According to DFT-PBEsol, the neutral point defect Al(Sb) (site 3 of 3) in InAl4Sb5 in I-4m2 (30-atom supercell, referenced to the pure elements) (remark: doubtful) has a ΔE_f of 2.58 eV. At the DFT-PBEsol level, the (110) surface plane of Pb4Se3Te in P4/mmm (d_slab = 12.4 Å) shows an E_surf of 0.20 J/m2. At the hybrid DFT (HSE06) level, the neutral point defect V(Ba) (site 1 of 2) in Ba2SrCaO4 in P2/m (32-atom supercell, referenced to the pure elements) (remark: doubtful: it includes the strain energy of another functional's geometry) shows a ΔE_f of 6.54 eV. According to hybrid DFT (HSE06), the (001) surface plane of Ag6Al in C2/m (d_slab = 12.6 Å) (remark: doubtful: it includes the strain energy of another functional's geometry) has an E_surf of 0.97 J/m2.